crystal & system & functional & remark & energy relative to the polar phase [meV per 5-atom cell] \\
\hline
single quintuple layer of AlGaTe$_{3}$ in the α-In$_{2}$Se$_{3}$ type with Te-Al-Te-Ga-Te atomic sheets from the bottom & reversed form, fourfold metal above, in the cell of the polar form with fourfold metal below & r2SCAN+rVV10 & not checked against measurements; the gap closes away from the polar form, so it's sensitive to the k-mesh; the polar form is unstable & -359.60 \\
α-In$_{2}$Se$_{3}$-like monolayer Al$_{2}$Te$_{3}$ & in a form that is polar, but stacked as AbBaC, on its own relaxed lattice & r2SCAN & not checked against measurements & 2.25 \\